Computed values

| Crystal | Symmetry | Method | Remark | Undoped conductivity over relaxation time (300 K) [×10¹⁸ per Ω m s] | Undoped conductivity over relaxation time (600 K) [×10¹⁸ per Ω m s] | Undoped conductivity over relaxation time (900 K) [×10¹⁸ per Ω m s] |
|---|---|---|---|---|---|---|
| orthorhombic Ga₂Ir | Cmcm | r²SCAN+SOC | The undoped crystal's own electrons and holes change the coefficient by 10 μV/K or more up to 10²¹ per cm³ at 300 K, up to 10²¹ at 600 K and up to 10²¹ at 900 K, and the second set's often at heavier doping and lower temperature too. Those values hang on the overlap, and on giving electrons and holes the same relaxation time. HSE06 gives these bands no gap | 390 | 380 | 380 |